Within optB88-vdW//rev-vdW-DF2, the reaction Cu(acac)2(g) + 2/7 (CH3)3CNH2(g) → Cu(s) + 2 CH3CHO(g) + 16/7 CH3CCH(g) + 2/7 CO(g) + 2/7 NO(g) + 5/7 O2(g) (acac: acetylacetonate) (remark: this method missed its lab check, putting depositions too far uphill) is found to have an electronic energy of reaction of 8.95 eV, a thermodynamic driving force as ΔG of reaction at 200 °C, each gas at 1 bar of 4.99 eV, a thermodynamic driving force as ΔG of reaction at 300 °C, each gas at 1 bar of 4.27 eV and a thermodynamic driving force as ΔG of reaction at 400 °C, each gas at 1 bar of 3.55 eV.

an S vacancy with added NH near the interface of amorphous HfO2 on single-layer MoS2 (1.5 Å from interface 1 in monolayer MoS2) was studied in r2SCAN+rVV10 (remark: one site in one model; the passivant doesn't stay bonded at the defect; includes a wider rearrangement of the stack; the same calculation in HSE06 missed its lab check), where its defect level (+2/+1) above the valence band edge of monolayer MoS2 equals 0.09 eV and its defect level (+1/0) above the valence band edge of monolayer MoS2 equals 0.43 eV.

The S_O-Sn_Hf complex in monoclinic HfO2 (No. 14) (charge +1, spin 1/2, on the O site with 3 Hf at a mean 2.08 Å, about C1 symmetry, nucleus: O with 4 Hf at 2.15 to 2.24 Å, 2.84 Å from the atom with the most spin) was studied in r2SCAN on HSE06 geometries (remark: this charge is never the stable one; in a test radical the isotropic part was over 25% off the all-electron value), where its ¹⁷O isotropic hyperfine coupling constant equals -13.7 MHz and its anisotropic ¹⁷O hyperfine coupling constant b (A∥ = a + 2b) equals -7.16 MHz.

Within r2SCAN+rVV10, ZrN(100) slab, initially bare, with H surface coverage of 4.8 atoms per square nanometre (cell area 0.84 nm²) (remark: a rebuilt layer, which a real surface needn't reach) is found to have a mean Bader charge of added H bonded to 2 Zr of -0.56 e and a d(H-Zr), mean for added H bonded to 2 Zr of 2.121 Å.

Within binary-encounter-Bethe (BEB) theory on Hartree-Fock orbitals with an ωB97M-V threshold, gaseous Si(OH)2(OEt) (name: ethoxodihydroxosilicon) (remark: this method missed its lab check) is found to have a σ_max (total electron-impact ionization) of 12.7 Å².

Within detailed balance with unit sticking on r2SCAN+rVV10//rev-vdW-DF2, HiPr-amd adsorbed on Al/Cu-terminated η2-CuAl(001) (axes b < c < a) (HiPr-amd: N,N'-diisopropylacetamidine) (remark: the same calculation in rev-vdW-DF2 missed its lab check on binding energies) is found to have a log10 of the desorption rate constant in s⁻¹ at 200 °C of -0.9, a log10 of the desorption rate constant in s⁻¹ at 300 °C of 2.8 and a log10 of the desorption rate constant in s⁻¹ at 400 °C of 5.4.

Within HSE, Re on W's site in WO3 (P21/c) (with the pure elements as reservoirs) (remark: a lower state may be missing; a hybrid suits this metal reservoir poorly; not checked against measurements) is found to have a defect formation energy E^f for a mid-gap Fermi level of 1.87 eV, a thermodynamically stable charge state at EF = E_VBM + Eg/2 of 1 e, an E_f(q = +1, EF = E_VBM) of 0.29 eV and an E_f(q = -1, EF = E_VBM) of 5.54 eV.

F on O's site in amorphous Ga-Zn oxide (Ga:Zn = 2:1) (at an O site originally bonded to Ga at 1.82 Å, Ga at 1.84 Å, Zn at 1.95 Å) was studied in HISS (remark: a learned potential made the glass; not checked against measurements; one site in one model; a lower form exists; includes a lasting rearrangement of the glass), where its Fermi level, counted upwards from the conduction band minimum, at which the ion takes two electrons and parts into a neutral O vacancy and a distant ion (charge +1) equals -0.56 eV.

Within ωB97M-V//ωB97X-D3(BJ), the gas-phase protolysis Ni(CH2CHCH2)Cp + CH3C(O)OH → Ni(CH2CHCH2)(CH3C(O)O) + CpH (remark: this method missed its lab check on activation energies; part of the path wasn't followed, so the barrier may be higher) is found to have an enthalpy of the singlet transition state relative to the separated reactants at 298 K of 62.1 kJ/mol.

A Si atom (in a molecule with no bond to the surface; bonded to 3 O and C) of intact adsorbed Si(nPr)(OMe)3 on α-cristobalite SiO2(101) with OSiMe3 and OH coverages of 2.4 and 2.4 nm⁻² (areal coverage of 0.61 per square nanometer) was studied in PBEsol ΔSCF on r2SCAN+rVV10 geometries (remark: not checked against measurements; one of several forms of this termination), where its core-level Si 2p3/2 binding-energy shift (relative to Si bonded to 3 O and C in gaseous Si(nPr)(OMe)3) equals -0.33 eV.

Within PBEsol on r2SCAN geometries, Fe migration by the interstitial mechanism in TiAlN2 (I41/amd) (an ordered alloy) (remark: not checked against measurements) is found to have a migration energy along [100] of 0.89 eV, a migration barrier in all three dimensions of 1.03 eV and a formation energy of the highest transition state for Fe migration, referenced to bulk Fe of 7.48 eV.

Within optB88-vdW//rev-vdW-DF2, the reaction CH2CHCC* → CHCHCC* + H* on Si/Ti-terminated C54-TiSi2(131) (axes a < b < c) (remark: not checked against measurements) is found to have a reaction energy relative to isolated adsorbed species, without coadsorbate interactions of 0.23 eV.

the protonolysis reaction SnCl3I(g) + HI(g) → SnCl2I2(g) + HCl(g) was studied in ωB97X-D3(BJ), where its bond length r(Sn–Cl) (reactant 1, reacting bond) equals 2.28 Å, its Mayer bond order (MBO) of the reactive Sn–Cl bond in the first reactant equals 1.03, its Hirshfeld stockholder charge of the first reactant's tin atom equals 0.49 e, its second reactant's reacting H–I bond length equals 1.61 Å and its Mayer bond order in reactant 2 of the H–I bond involved in the reaction equals 0.99.

A Ru atom (bonded to 5 C, and to 4 Mo of the surface) of intact adsorbed (benzene)(1,3-cyclohexadiene)ruthenium on pristine molybdenum (110) substrate (areal coverage of 0.89 per square nanometer) was studied in RPBE ΔSCF on r2SCAN+rVV10 geometries (remark: not checked against measurements; partly dissociated, with a bond stretched by over 18%; less sure for a transition metal in a compound), where its core-level Ru 3d5/2 binding-energy shift (relative to Ru bonded to 10 C in gaseous Ru(C6H6)(chd), after adding the adsorbate-free surface's work function) equals -1.22 eV.

Within rev-vdW-DF2, the dissociation of adsorbed CO2 into adsorbed CO and O on O-precovered Ir(211) (5.5 O atoms per nm²) (A = 1.09 nm²) is found to have a C–O distance in the transition state, breaking bond of 1.68 Å, a magnitude of the TS imaginary frequency with the slab atoms held fixed of 343 cm⁻¹, a q_Bader(ads) at the TS of -0.71 e and a ZPE correction to Ea,fwd of -0.05 eV.

The S_N-V_Ga complex in wurtzite GaN (charge -1, spin 1/2, about C1 symmetry, nucleus: Ga with 4 N at 1.93 to 1.96 Å, 1.93 Å from the atom with the most spin) was studied in PBEsol on HSE06 geometries, where its ⁶⁹Ga quadrupolar coupling constant CQ equals 13.2 MHz and its integrated spin magnetization in the atom's Voronoi volume equals -0.003 electrons.

Within G0W0@ωB97X-D3(BJ)//ωB97X-D3(BJ), gaseous LaCl2(NiPr2) (name: dichloro(diisopropylamido)lanthanum) (remark: not checked against measurements) is found to have an electron binding energy of occupied level 13, numbered downward from the highest with degenerate levels taken together of 16.1 eV, an electron binding energy of occupied level 14, numbered downward from the highest with degenerate levels taken together of 16.9 eV, an electron binding energy of occupied level 15, numbered downward from the highest with degenerate levels taken together of 18.3 eV, an electron binding energy of occupied level 16, numbered downward from the highest with degenerate levels taken together of 20.0 eV, an electron binding energy of occupied level 17, numbered downward from the highest with degenerate levels taken together of 22.5 eV and an electron binding energy of occupied level 18, numbered downward from the highest with degenerate levels taken together of 22.7 eV.

Within r²SCAN, an O atom (bonded to 2 In, 1 Ga and 1 Zn at 2.01 to 2.19 Å) in a-In–Ga–Zn–O with cation ratio In:Ga:Zn = 2:3:1 (quenched, defect-free, sample ID 6) (remark: such values missed their lab check; a learned potential made the glass; the sign means little, as η is near 1) is found to have a ¹⁷O quadrupole coupling constant (C_Q) of -2.85 MHz and a η (EFG) of 0.99.

Within GGA-PBEsol, Al at the coincidence interface of Rh(111) with O-terminated α-quartz SiO2(0001) (one solute atom per 0.81 nm², matched at 13:4 surface cells, rotated by 13.9°, SiO2 strained by -1.5% and -1.5%) (remark: the same calculation in r2SCAN missed its lab check; an idealized interface, with no sites tried inside the SiO2; may depend strongly on the coverage; the fracture surfaces are metastable; the bare oxygen-rich face may have a lower form) is found to have a Rice-Wang embrittlement energy per solute atom, signed negative for embrittlers and positive for cohesion enhancers, solute ending up on the Rh fracture surface of 1.71 eV.

Within RPBE on r2SCAN geometries, potassium diffusing by the vacancy mechanism in Ru-Al compound RuAl (No. 221) (Ru sublattice, paired with V_Ru, rich limits at the elemental references or the onset of spontaneous vacancy formation, other compounds not considered) (remark: the same calculation in r2SCAN missed its lab check; may not be converged with the cell's size; an upper bound; diffusion in real samples may be far faster) is found to have an activation energy of diffusion with equilibrium vacancies, Ru-rich of 3.28 eV and an activation energy of diffusion with equilibrium vacancies, Al-rich of 2.01 eV.

The band of the O-H stretch of weakly hydrogen-bonded OH bonded to Al (one mode per cell) at the reacting site after the step O-H* + SiMe3(NMe2) → O-SiMe3* + HNMe2 on (10-10) surface of AlN with one OH group bonded to each outermost aluminum and one hydrogen atom to each outermost nitrogen (simulation cell of 0.9 nm²) was studied in GGA-PBEsol (remark: the product may have lower forms), where its vibrational frequency in the harmonic approximation equals 3663 cm⁻¹.

The Cu-S complex formed by replacing two Ru atoms with one Cu and one S in Ru (No. 194) (96-site supercell, pair separation 2.36 Å, lattice-site separation 2.71 Å, 4 common host neighbors) was studied in RPBE on rescaled r2SCAN geometries (remark: the same calculation in r2SCAN missed its lab check on indium's pairs in Cu and Ag), where its binding energy (positive for attraction) equals 0.075 eV.

a Si dangling bond (backed by three O) with added SH near the interface of SiO2 on Si0.75Ge0.25(110) strained to Si (d_int = 4.3 Å (in a-SiO2, from interface #2)) was studied in HSE (remark: one site in one model; the site was built around H, so may be tight; a lower structure may be missing; not checked against measurements), where its passivation reaction energy (negative if exothermic) exchanging atoms with orthorhombic S8 and H2 molecules (Fermi level at mid-gap of Si0.75Ge0.25) equals -2.15 eV and its passivation energy ΔE_pass with H2S as precursor and 1/2 H2 as by-product (negative = exothermic), EF at midgap of Si0.75Ge0.25 equals -1.73 eV.

Within r²SCAN, C migration by the interstitial mechanism in Os (P63/mmc) (remark: this method missed its lab check on diffusivities) is found to have a migration barrier for 3D diffusion without ZPE correction of 1.64 eV and a migration energy for three-dimensional diffusion including zero-point energy of 1.63 eV.

gaseous Mo(O)Et (name: ethyloxomolybdenum) was studied in binary-encounter-Bethe (BEB) theory on G0W0 levels//ωB97X-D3(BJ) (remark: not checked against measurements), where its σ_max (total electron-impact ionization) equals 13.5 Å² and its electron ionization (EI) cross-section peak energy equals 74 eV.

A Ga atom (bonded to 4 O at 1.82 to 1.90 Å) (the lower in coupling of 2 such) in a-In–Ga–Zn–O with cation ratio In:Ga:Zn = 1:2:1 (quenched, defect-free, sample ID 6) was studied in HSE06 on r2SCAN geometries (remark: such values missed their lab check; a learned potential made the glass), where its C_Q (e²qQ/h) of ⁷¹Ga equals 14.2 MHz.

Within r2SCAN+rVV10, t-KNbO3(001) (space group P4mm) between TiN(001) electrodes in short circuit (16 cation planes thick, ending in NbO2 below and KO above, rock-salt TiN strained to fit the film, started as one domain, polarized away from the top interface, planes counted from the interface that the polarization points away from) (remark: not checked against measurements; the electrode is strained by up to 6.0%) is found to have a local cation–anion polar displacement normal to the interface at cation plane 1 of 0.42 Å, a local cation–anion polar displacement normal to the interface at cation plane 2 of 0.21 Å, a local cation–anion polar displacement normal to the interface at cation plane 3 of 0.15 Å, a local cation–anion polar displacement normal to the interface at cation plane 4 of 0.19 Å, a local cation–anion polar displacement normal to the interface at cation plane 5 of 0.11 Å and a local cation–anion polar displacement normal to the interface at cation plane 6 of 0.17 Å.

Within rev-vdW-DF2, CHCCC/ScSi(010) (Sc/Si-terminated, axis convention c < a < b) is found to have a shortest interfacial C–Si bond, adsorbate C to surface Si of 1.93 Å, a shortest interfacial C–Sc bond, adsorbate C to surface Sc of 2.19 Å, a longest C-C bond length in the adsorbate of 1.41 Å and a d_C–H of the adsorbed species of 1.09 Å.

Within r²SCAN, an O atom (bonded to 3 In at 2.07 to 2.19 Å) in a-InGaO (In:Ga = 3:1) (quenched, defect-free, sample ID 8) (remark: such values missed their lab check; a learned potential made the glass) is found to have a ¹⁷O quadrupole coupling constant (C_Q) of 4.82 MHz and a η (EFG) of 0.76.

near-interfacial N_i defect in a SiO2/Si3N4 stack (interface 1, 3.1 Å into a-Si3N4, charge +1: bonded to 1 N + 2 Si, charge -3: bonded to 3 Si) was studied in r²SCAN (remark: one site in one model; the same calculation in HSE06 missed its lab check), where its trap energy ET − EV for the -1/-3 transition, with respect to the a-Si3N4 valence band equals 2.50 eV.

polar o-ZrO2 with 6.25% of the cations replaced by La and 1.56% of the O sites left vacant as compensation (0% biaxially strained (111) film, disorder represented by a single Zr30La2O63 SQS, concerted polarization flip along the tetragonal pathway) was studied in r2SCAN+rVV10 (remark: not checked against measurements), where its ferroelectric switching energy barrier equals 48.9 meV per formula unit, its energy offset of the reversed-polarization state from the starting state, without dopant migration equals 40.9 meV per formula unit, its ½ΔP on switching, c-axis component equals 45.8 μC cm⁻² and its out-of-plane spontaneous polarisation equals 26.6 μC cm⁻².

cyclic CCCHCHCH adsorbed on Al-terminated Ni2Al3(10-11) was studied in RPBE//rev-vdW-DF2 (remark: the same calculation in rev-vdW-DF2 missed its lab check), where its ΔE_form (ref. CH4(g) and H2(g)) equals 6.18 eV.